Simulation summary

Crystal; Space group; System; Method; Remark; Result
polar o-HfO₂ (011) (bulk Pmn2_1, free-standing slab, 5 cation layers); -; indexed on a 3.4 × 5.1 × 3.8 Å cell, with 2 × (O replaced by 2 F) on each face per 43 Å² cell, faces named by its polarization as cut; r2SCAN+rVV10; "not checked against measurements; the film left that phase as it relaxed, and what it became depends on the search"; "average bond length of F bonded to 1 cation at the positive polar face 1.92 Å; mean Bader atomic charge of F with cation coordination number 1 at the polarization's positive end face -0.69 e; mean M–(μ_2-F) bond distance on the face with positive bound charge 2.16 Å; mean Bader charge qB of μ_2-F at the surface on the positive side of the polarization -0.74 e; mean M–(μ_3-F) bond distance on the face with positive bound charge 2.20 Å; mean Bader charge qB of μ_3-F at the surface on the positive side of the polarization -0.77 e"
reactant adduct of the vapor-phase abstraction step Nb(CH₃)₃Cl₂ + H → Nb(CH₂)(CH₃)₂Cl₂ + H₂; -; doublet state; PW6B95-D3(BJ)//ωB97X-D3(BJ); not checked against measurements; relative enthalpy at 298 K (vs. separated reactants) -1.5 kJ mol⁻¹
(101) surface of α-cristobalite SiO₂ with a single-silanol density of 4.9 nm⁻²; -; "etch step (*O)ZrF3 + HCl(g) → *OH + ZrClF3(g) (HCl breaking the last Zr-O back bond; once the site has reacted with 2 HF; Zr in place of the reacting Si atom; the site also has a dative bond to *OH), simulation cell of 1.63 nm²"; transition-state theory on r2SCAN+rVV10; "this method missed its lab check on barriers; the products lie above the transition state"; "log base 10 of the number of barrier crossings per second per open site from the gas at 25 °C and 1 Torr 1.0; log base 10 of the number of barrier crossings per second per open site from the gas at 250 °C and 1 Torr 1.4; log base 10 of the number of barrier crossings per second per open site from the gas at 600 °C and 1 Torr 1.7; log10 of the forward rate constant (s⁻¹) at 25 °C, starting from the adsorbed reactant 5.5; log10 of the forward rate constant (s⁻¹) at 250 °C, starting from the adsorbed reactant 8.4; log10 of the forward rate constant (s⁻¹) at 600 °C, starting from the adsorbed reactant 9.9"
bixbyite In2O3; Ia-3; Hf on In's site next to a vacancy of In, charge -1, spin 1/2, on the In site with 6 O at a mean 2.18 Å and the In site with 6 O at a mean 2.19 Å, about C1 symmetry, nucleus: In with 6 O at 2.10 to 2.27 Å, 2.22 Å from the atom with the most spin; HSE06; "this charge is never the stable one; the isotropic part lacks core polarization"; "smallest-magnitude principal value of the ¹¹⁵In hyperfine tensor -69.0 MHz; ¹¹⁵In A-tensor principal component (middle in magnitude) -70.6 MHz; A(¹¹⁵In) principal value (largest in magnitude) -77.6 MHz"
bare Ge(100), with buckled dimers (p(2×2)); -; reaction Sn(NMe2)4 → Sn(NMe2)3* + NMe2* (dissociative adsorption), 1.28 nm² cell; HSE06-D3(BJ)//r2SCAN+rVV10; not checked against measurements; "overall reaction energy, from the separated reactants to the product -3.92 eV; reaction energy relative to the separated reactants, product at the best site found -4.27 eV"
the reaction AlH(CH3)2* → Al(CH3)2* + H* on Al/Ir-terminated IrAl(110) precovered with 15.6 Ir per nm²; -; 1.02 nm² cell; RPBE//rev-vdW-DF2; -; saddle-point energy with respect to the gaseous reactant -1.98 eV
Si/C co-substituted zinc-blende Al₀.₇₅Sc₀.₂₅N with cation-site Si and anion-site C fractions of 8.33% and 8.33% respectively; -; fully relaxed Al₃₂Sc₁₂Si₄C₄N₄₄ supercell, one special quasi-random structure; r2SCAN; not checked against measurements; energy above the wurtzite phase 101.8 meV per formula unit
amorphous gallium zinc oxide with an atomic Ga:Zn ratio of 1:1; -; "O atom (bonded to 2 Ga and 2 Zn; to 2 Ga and 1 Zn without the defect; 3.39 Å from the defect) at an O vacancy holding one H (charge -1; as H on metal; the missing O was bonded to 2 Ga and 1 Zn; nearest metals Ga at 1.2 Å, Ga at 1.8 Å, Zn at 2.1 Å, Ga at 3.4 Å and Ga at 3.7 Å)"; r2SCAN; "not checked against measurements; a learned potential made the glass; metals trap two of the electrons; without the cell's charged background, about 0.2 eV higher per unit of positive charge; with the core hole its sign may differ"; "ΔEB(O 1s, initial state) with respect to the pristine-film O average 0.10 eV; O 1s binding energy shift in the initial-state approximation, relative to the same atom without the defect -0.13 eV"
thermal ALD of Ru on Ru(10-11) from Ru(EtCp)2, then H2; -; doses: 10 Pa for 2 s then 100 Pa for 10 s, with 5 s purges; a mean-field microkinetic model on RPBE//rev-vdW-DF2 (worse than guessing on published processes); "this model missed its lab check; the model has no sink for the precursor's carbon, so any that stays limits growth; no growth of Ru; that may be false, as this functional puts deposition too far uphill"; "net GPC (Ru, 100 °C) 0.00 atoms/nm²; net GPC (Ru, 200 °C) 0.00 atoms/nm²; net GPC (Ru, 300 °C) 0.00 atoms/nm²; net GPC (Ru, 400 °C) 0.00 atoms/nm²"
amorphous Ga-Zn oxide (Ga:Zn = 2:1); -; "O atom (bonded to 1 Ga and 3 Zn; 3.16 Å from the defect) at an O vacancy holding two H (charge 0; as two H on metals; the missing O was bonded to 2 Ga and 1 Zn; nearest metals Ga at 2.0 Å, Zn at 2.0 Å, Ga at 2.3 Å, Ga at 3.2 Å and Ga at 3.2 Å)"; r2SCAN; "such values missed their lab check; a learned potential made the glass"; "¹⁷O NMR quadrupolar coupling parameter C_Q 2.71 MHz; quadrupolar asymmetry 0.53"
amorphous gallium zinc oxide with an atomic Ga:Zn ratio of 5:1; -; "O atom (bonded to 3 Ga; 2.66 Å from the defect) at an O vacancy with one H 2.1 Å away (charge -1; as H on metal; the missing O was bonded to 3 Ga; the metals nearest to the vacant site are Ga at 1.5 Å, Ga at 1.7 Å, Ga at 2.5 Å, Ga at 3.5 Å and Zn at 3.5 Å)"; r2SCAN; "such values missed their lab check; a learned potential made the glass; metals trap two of the electrons"; "¹⁷O NMR quadrupolar coupling parameter C_Q 4.91 MHz; quadrupolar asymmetry 0.82"
a free-standing (100) film of 6 cation layers cut from β (C2/m) Ga2O3; -; indexed on a 12.2 × 3.0 × 5.8 Å cell, 2×1 cell, bare, doped with 1 Al for Ga per 35 Å² cell, dopants in the middle layers; PBEsol on r2SCAN+rVV10 geometries; not checked against measurements; "solution energy (taking up corundum and giving off β-Ga2O3) 0.053 eV per Al; absolute change in vacuum-level offset upon doping 0.10 eV"